First-principles data

With rev-vdW-DF2, we obtain for dizirconium silicide (Zr2Si) (space group I4/mcm) a shortest Si-Si distance of 2.649 Å, a shortest Si-Zr distance of 2.817 Å and a shortest Zr-Zr distance of 2.940 Å.
Calculations on the Σ5 (740)/(810)[001] asymmetric tilt grain boundary in diamond-cubic Si with r²SCAN yield a shortest Si-Si distance of 2.31 Å.